Calculated properties

GdCu2O4 in I41/a, N substituting for O, 1 in 16
functional: HSE06
density of states within about 0.4 eV of the Fermi level: 0.021 states/eV per atom
spin polarisation near the Fermi level: 96.25 %
net spin moment of the cell: 31 μB
largest spin moment on one atom: 6.961 μB

Sc2S3 in Fddd, Bi substituting for S (site 1 of 2), 1 in 24
functional: PBEsol
substitution energy: 3.73 eV

Fe$_{4}$MoHf$_{5}$ (110) surface in P4/mmm, slab thickness = 8.8 Å
functional: r2SCAN+rVV10
work function: 4.61 eV

IrCuS$_{2}$ in P2$_{1}$/m
functional: DD-r2SCANH
theoretical widest gap near the Fermi level: 1.624 eV
theoretical gap between filled and empty levels: 1.624 eV

ScAsTe in P4/nmm, Si$_{\mathrm{As}}$, 1-in-8 replacement
functional: LDA
remark: doubtful
substitution energy: 0.59 eV

SrCuO2 in Cmcm, Nb substituting for Cu, 1 in 8
functional: r2SCAN
substitution energy: -3.82 eV

CaCu4Si3 in P4/mmm, Sb substituting for Si (5-fold site), 1 in 12
functional: HSE06
substitution energy: -0.29 eV

Sn$_{2}$Ge$_{3}$Se$_{4}$Te in Cm
functional: HSE06
shortest distance between two atoms: 2.571 Å

Tl$_{2}$MgCl$_{4}$ (010) surface in C2/m, slab thickness = 9.5 Å
functional: vdW-DF-C09
remark: doubtful: it includes the strain energy of another functional's geometry
surface energy: 0.43 J/m2

In2Ga4Te3S3 in Cm, sheet, 2 layers
functional: HSE06+D3(BJ)
remark: doubtful
electron affinity: 4.30 eV

GaMo$_{4}$Se$_{8}$ in I-4m2, S$_{\mathrm{Se}}$ (3-fold site), 1-in-16 replacement
functional: HSE06
density of states within about 0.4 eV of the Fermi level: 0.041 states/eV per atom
spin polarisation near the Fermi level: -25.10 %
net spin moment of the cell: 2 μB
largest spin moment on one atom: 0.233 μB

K3Cu3P2 in R-3m, neutral K vacancy (14-fold site), 32-atom cell
functional: HSE06
theoretical widest gap near the Fermi level: 2.046 eV
theoretical gap between filled and empty levels: 0.000 eV

Cd$_{7}$Se$_{5}$Te$_{2}$ in I-4m2, V$_{\mathrm{Cd}}^{×}$ (site 4 of 4), 28-atom supercell, referenced to the pure elements
functional: PET-OMat-S (machine-learned potential)
formation energy: 2.17 eV

Ac$_{2}$MgO$_{4}$ (100) surface in I4/mmm, slab thickness = 5.9 Å
functional: r2SCAN
theoretical smallest direct gap: 1.768 eV

V$_{2}$WTaS$_{8}$ in P3m1, v$_{\mathrm{S}}^{×}$ (site 6 of 8), 36-atom simulation cell
functional: PBEsol+DMFT
largest lasting moment of a d shell in the paramagnet: 0.595 μB
largest instantaneous moment of a d shell: 1.858 μB

SnInPd$_{2}$Ni$_{4}$ in Amm2
functional: RPA@r2SCAN
energy of mixing from Ni6InSn and Pd6InSn in the P-6m2 structure: 18.51 meV/atom